vdW-DF3-opt2 predicts that monoclinic manganese disulfide (MnS<sub>2</sub>) in #11 has a magnetization M of 0.0 μB per atom.
DFT-PBEsol predicts that orthorhombic YFeSi<sub>2</sub> in #63 has an E<sub>f</sub> of -0.8 eV atom⁻¹.
DFT-r2SCAN predicts that cubic Cu<sub>12</sub>ZrV<sub>4</sub>Se<sub>16</sub> in #217 has a crystallographic density D<sub>x</sub> of 5.36 g/cm³, an E<sub>hull</sub> (compound itself excluded from the hull) of 136 meV/atom, a cohesive energy E<sub>c</sub> of 3.90 eV atom⁻¹ and a Fermi-level density of states of 0.21 per eV per atom.
r2SCAN+U gives tetragonal molybdenum dioxide a bulk modulus K of 245 GPa.
r2SCAN+U predicts that NiTeO4 in P-421m has a calculated E<sub>g</sub> (direct) of 1.04 eV.
r2SCAN+rVV10 gives rhombohedral MgSn<sub>2</sub>Sb<sub>2</sub> in #166 a magnetization M of 0.0 μB per atom.
DFT-r2SCAN predicts that YAl3O6 in C2/c (no spin) has a mean atomic volume of 11 A^3/atom.
r2SCANh predicts that Cu6B12O25 in C2 has a calculated E<sub>g</sub> (direct) of 1.99 eV, a crystallographic density D<sub>x</sub> of 4.10 g/cm³ and an E<sub>hull</sub> (compound itself excluded from the hull) of 51 meV/atom.
DFT-r2SCAN gives rhombohedral LuThO<sub>3</sub>F in #166 a r2SCAN electronic dielectric constant of 3.90.
r2SCAN+rVV10 predicts that orthorhombic Ag<sub>4</sub>CoS<sub>3</sub> in #29 has a calculated energy gap of 0.0 eV.
r2SCAN+rVV10 predicts that tetragonal LiBaNbTe<sub>4</sub> in #82 has a rigidity modulus of 9 GPa and a Young's modulus (Y) of 24 GPa.
r2SCAN+rVV10 gives tetragonal Zn<sub>2</sub>S<sub>3</sub> in #141 an E<sub>f</sub> of -0.7 eV atom⁻¹.